Calculated properties

SiMe3(NMe2) adsorbed on β-Si3N4(0001) with 6.0 F and 6.0 NH per nm², coverage 0.67 × 10¹⁴ cm⁻², molecular state
functional: r2SCAN+rVV10
shortest non-bonded adsorbate H to surface F distance: 2.36 Å
largest change in Si-N bond length on adsorption: 0.012 Å
largest change in C-N bond length on adsorption: 0.010 Å

MoSi$_{2}$ (space group #139), free-standing 0.59 nm thick (101) film, 6 atomic layers thick, terminated on each side by Si 0.99 Å above the next Mo plane before relaxation, current in the [1$\bar{1}$$\bar{1}$] direction at 300 K
functional: r2SCAN
remark: not checked against measurements
ballistic conductance divided by width (G$_{b}$/W): 4.63 G₀/nm
area-normalized ballistic conductance: 0.605 ×10¹⁵ S/m²
ballistic conductance per unit area relative to bulk: 4.47
ratio of electrical conductivity to that of the bulk for a common constant relaxation time: 2.77

Co(PF$_{3}$)$_{2}$ on Co(0001)
functional: r2SCAN+rVV10//rev-vdW-DF2
remark: the same calculation in rev-vdW-DF2 missed its lab check; a bond is so stretched that an adsorbate may be little more than its pieces; a ligand is bound by another atom than usual
formation energy relative to Co(s), HF(g), PH$_{3}$(g) and H$_{2}$(g): -5.15 eV

the reaction MoCp(CO)2* → Mo(CO)2* + (Cp)* on Mo(111)
functional: harmonic transition-state theory on r2SCAN+rVV10//rev-vdW-DF2
remark: the same calculation in rev-vdW-DF2 missed its lab check on barriers; DFT didn't follow the whole path
log10(k$_{f}$/s⁻¹) at 200 °C: -2.4
log10(k$_{f}$/s⁻¹) at 300 °C: 0.4
log10(k$_{f}$/s⁻¹) at 400 °C: 2.5
log10 k$_{b}$ (s⁻¹ per site, unit coverages) at 300 °C: 0.5

clean Ru(0001), adsorbed product of the step MoF6 → MoF5* + F*, coverage = 0.99/nm2
functional: r2SCAN on r2SCAN+rVV10 geometries
remark: the product may have lower forms
work function with the adsorbate present: 5.63 eV

GaN (space group P63mc), inclusion of four cubically stacked layers on (0001), both faces together
functional: PBEsol on r2SCAN geometries
change in electron potential energy across the fault in the direction of the cation face: -0.356 eV

free pair of neutral chlorine atoms, lowest of the calculated electronic states
functional: scalar-relativistic r2SCAN
HOMO eigenvalue at an interatomic distance of 0.15 Å: -3.74 eV
HOMO eigenvalue at an interatomic distance of 0.2 Å: -3.22 eV
HOMO eigenvalue at an interatomic distance of 0.25 Å: -3.01 eV
HOMO eigenvalue at an interatomic distance of 0.3 Å: -2.30 eV
HOMO eigenvalue at an interatomic distance of 0.35 Å: -9.27 eV
HOMO eigenvalue at an interatomic distance of 0.4 Å: -8.01 eV

Ru_3 cluster on monolayer WS$_{2}$, lowest-energy isomer identified, without surface reaction
functional: PBEsol
remark: the same calculation in r2SCAN+rVV10 missed its lab check; rests on an intact structure that is metastable against reacting with the surface
E$_{detach}$ (one atom to an isolated adatom): 2.15 eV

OH* dissociation to H* and O* on the N/Ti-terminated TiN(100) surface
functional: rev-vdW-DF2
remark: not checked against measurements
reaction energy relative to isolated adsorbed species, without coadsorbate interactions: 0.56 eV

amorphous In-Ga-Zn oxide (In:Ga:Zn = 5:1:6), Zn atom (bonded to 5 O; 3.89 Å from the defect) at an O vacancy holding one H (charge -1; as H on metal; the missing O was bonded to 4 In; nearest metals In at 1.7 Å, In at 2.2 Å, In at 2.3 Å, In at 2.6 Å and In at 3.7 Å)
functional: r2SCAN
remark: not checked against measurements; a learned potential made the glass; it may ionize in a larger cell; metals trap two of the electrons, and in HSE06 such forms are almost never as stable as charge +1; without the cell's charged background, about 0.2 eV higher per unit of positive charge; with the core hole its sign may differ
initial-state zinc 1s core-electron binding energy minus its mean value in the film without defects: -0.10 eV
initial-state zinc 1s core-electron binding energy minus that of the same atom without the defect: 0.06 eV

polar orthorhombic Hf$_{0.5}$Zr$_{0.5}$O$_{2}$ (space group Pca2₁), coherently strained (011) film, 0% biaxial, disorder represented by one Hf$_{16}$Zr$_{16}$O$_{64}$ quasirandom cell, single ferroelectric domain, 1-axis long, 3-axis parallel to the fluorite-referenced polarization
functional: LDA
remark: not checked against measurements
elastic stiffness coefficient c44 (Voigt notation): 92 GPa
elastic stiffness coefficient c55 (Voigt notation): 98 GPa
elastic stiffness coefficient c66 (Voigt notation): 138 GPa

W substituting for one Ti atom at a depth of 4.2 Å in Al-terminated γ-TiAl(110), indexing convention: 4 atoms per unit cell
functional: BEEF-vdW on rescaled rev-vdW-DF2 geometries
remark: the same calculation in rev-vdW-DF2 missed its lab check on pure metals
substitution energy of W for Ti relative to bulk W and bulk Ti: 0.66 eV